First-principles data

1. Al4GeIr (space group I4_1/amd): r2SCAN G 57.2 GPa, elastic modulus (E) 146 GPa, Poisson's ratio ν 0.28, mass density 5.85 g/cc, bulk modulus −V(∂P/∂V) 110 GPa, Ranganathan–Ostoja-Starzewski anisotropy index 0.34
2. B2Fe2Zr (space group I4/mmm): r2SCAN G 140 GPa, elastic modulus (E) 346 GPa, Poisson's ratio ν 0.24, mass density 6.99 g/cc, bulk modulus −V(∂P/∂V) 222 GPa, Ranganathan–Ostoja-Starzewski anisotropy index 1.6
3. La4Os6O19 (space group I23): r2SCAN G 65.9 GPa, elastic modulus (E) 171 GPa, Poisson's ratio ν 0.30, mass density 8.97 g/cc, bulk modulus −V(∂P/∂V) 144 GPa, Ranganathan–Ostoja-Starzewski anisotropy index 1.3
4. U2Fe3Si5 (space group Ibam): r2SCAN G 93.0 GPa, elastic modulus (E) 225 GPa, Poisson's ratio ν 0.21, mass density 8.67 g/cc, bulk modulus −V(∂P/∂V) 128 GPa, Ranganathan–Ostoja-Starzewski anisotropy index 0.10
5. CuRhSe4 (space group P2/m): r2SCAN G 32.8 GPa, elastic modulus (E) 80.6 GPa, Poisson's ratio ν 0.23, mass density 6.46 g/cc, bulk modulus −V(∂P/∂V) 45.8 GPa, Ranganathan–Ostoja-Starzewski anisotropy index 0.81
6. AuCu7 (space group Fm-3m): r2SCAN G 54.0 GPa, elastic modulus (E) 146 GPa, Poisson's ratio ν 0.35, mass density 10.8 g/cc, bulk modulus −V(∂P/∂V) 161 GPa, Ranganathan–Ostoja-Starzewski anisotropy index 1.4
7. C8H10N4OS2 (space group P2_1): r2SCAN+rVV10 G 4.6 GPa, elastic modulus (E) 12.4 GPa, Poisson's ratio ν 0.35, mass density 1.59 g/cc, bulk modulus −V(∂P/∂V) 12.5 GPa, Ranganathan–Ostoja-Starzewski anisotropy index 1.0
8. AuIrPtZn3Zr3 (space group P-6): r2SCAN G 58.1 GPa, elastic modulus (E) 155 GPa, Poisson's ratio ν 0.33, mass density 11.1 g/cc, bulk modulus −V(∂P/∂V) 151 GPa, Ranganathan–Ostoja-Starzewski anisotropy index 0.48
9. Heusler GaNi2Sc: r2SCAN G 56.6 GPa, elastic modulus (E) 150 GPa, Poisson's ratio ν 0.33, mass density 7.18 g/cc, bulk modulus −V(∂P/∂V) 147 GPa, Ranganathan–Ostoja-Starzewski anisotropy index 0.71
10. C6FeMn2N6 (space group P-31m): r2SCAN G 31.2 GPa, elastic modulus (E) 81.8 GPa, Poisson's ratio ν 0.31, mass density 2.68 g/cc, bulk modulus −V(∂P/∂V) 69.9 GPa, Ranganathan–Ostoja-Starzewski anisotropy index 1.4
11. S2Se3Sr6Te (space group C2/m): r2SCAN+rVV10 G 30.6 GPa, elastic modulus (E) 75.2 GPa, Poisson's ratio ν 0.23, mass density 4.34 g/cc, bulk modulus −V(∂P/∂V) 46.4 GPa, Ranganathan–Ostoja-Starzewski anisotropy index 0.67
12. V5Sb4 (space group I4/m): r2SCAN G 38.7 GPa, elastic modulus (E) 96.5 GPa, Poisson's ratio ν 0.25, mass density 6.68 g/cc, bulk modulus −V(∂P/∂V) 63.4 GPa, Ranganathan–Ostoja-Starzewski anisotropy index 0.47
13. alpha-Zr2O(PO4)2 (space group C2/m): r2SCAN G 49.6 GPa, elastic modulus (E) 125 GPa, Poisson's ratio ν 0.26, mass density 3.72 g/cc, bulk modulus −V(∂P/∂V) 64.9 GPa, Ranganathan–Ostoja-Starzewski anisotropy index 2.6
14. RhV3Zr2 (space group R-3m): r2SCAN G 62.3 GPa, elastic modulus (E) 167 GPa, Poisson's ratio ν 0.34, mass density 7.36 g/cc, bulk modulus −V(∂P/∂V) 172 GPa, Ranganathan–Ostoja-Starzewski anisotropy index 0.16
15. Bi2Mg2Zn (space group Ibam): r2SCAN+rVV10 G 17.9 GPa, elastic modulus (E) 47.5 GPa, Poisson's ratio ν 0.32, mass density 7.06 g/cc, bulk modulus −V(∂P/∂V) 44.3 GPa, Ranganathan–Ostoja-Starzewski anisotropy index 1.6
16. CdLi2Sb (space group Fm-3m): r2SCAN G 9.6 GPa, elastic modulus (E) 26.7 GPa, Poisson's ratio ν 0.39, mass density 5.32 g/cc, bulk modulus −V(∂P/∂V) 38.8 GPa, Ranganathan–Ostoja-Starzewski anisotropy index 51
17. In4S4Sn (space group Pa-3): r2SCAN+rVV10 G 17.7 GPa, elastic modulus (E) 45.0 GPa, Poisson's ratio ν 0.27, mass density 4.90 g/cc, bulk modulus −V(∂P/∂V) 32.9 GPa, Ranganathan–Ostoja-Starzewski anisotropy index 0.43; vs experiment: In4S4Sn (cubic): density = 4.981 g/cm³ (calculated from X-ray cell)
18. AgFePt2 (space group P4/mmm): r2SCAN G 63.0 GPa, elastic modulus (E) 169 GPa, Poisson's ratio ν 0.34, mass density 15.2 g/cc, bulk modulus −V(∂P/∂V) 182 GPa, Ranganathan–Ostoja-Starzewski anisotropy index 0.62
19. In5ScY6 (space group Immm): r2SCAN G 27.5 GPa, elastic modulus (E) 71.5 GPa, Poisson's ratio ν 0.30, mass density 5.92 g/cc, bulk modulus −V(∂P/∂V) 59.5 GPa, Ranganathan–Ostoja-Starzewski anisotropy index 3.1
20. Er3F5O2 (space group Pnma): r2SCAN G 56.4 GPa, elastic modulus (E) 147 GPa, Poisson's ratio ν 0.30, mass density 8.40 g/cc, bulk modulus −V(∂P/∂V) 120 GPa, Ranganathan–Ostoja-Starzewski anisotropy index 0.50
21. TiZn4Zr5 (space group P4/mmm): r2SCAN G 41.4 GPa, elastic modulus (E) 110 GPa, Poisson's ratio ν 0.33, mass density 6.73 g/cc, bulk modulus −V(∂P/∂V) 108 GPa, Ranganathan–Ostoja-Starzewski anisotropy index 1.4
22. MnTi(PO4)2 (space group R3): r2SCAN+U G 54.6 GPa, elastic modulus (E) 142 GPa, Poisson's ratio ν 0.30, mass density 3.25 g/cc, bulk modulus −V(∂P/∂V) 120 GPa, Ranganathan–Ostoja-Starzewski anisotropy index 0.06
23. O8SnTi3 (space group P2): r2SCAN G 92.2 GPa, elastic modulus (E) 242 GPa, Poisson's ratio ν 0.31, mass density 5.07 g/cc, bulk modulus −V(∂P/∂V) 217 GPa, Ranganathan–Ostoja-Starzewski anisotropy index 0.22
24. Ba8InPdPt2 (space group P2/m): r2SCAN G 8.0 GPa, elastic modulus (E) 21.1 GPa, Poisson's ratio ν 0.33, mass density 4.96 g/cc, bulk modulus −V(∂P/∂V) 20.1 GPa, Ranganathan–Ostoja-Starzewski anisotropy index 0.88